Computed values

According to HSE06, the (110) surface of Ga3As2Sb [Cmc21] (12.1 Å film) has an ionisation energy of 5.21 eV. According to PBEsol, the (10-10) face of La3BiSe2 [P-3m1] (11.4 Å thick) has a vacuum work function of 3.02 eV. According to PET-OMAD-S (machine-learned potential), the (001) face of Ti2VC2 [C2/m] (5.5 Å thick) has a specific surface energy of 2.43 J/m2. At the HSE06 level, V_As (q = 0) (next to 4 In) in In3GaPAs3 [P1] (relative to the pure elements, supercell of 32 atoms) (remark: doubtful: it includes the strain energy of another functional's geometry) shows a defect formation energy of 2.87 eV.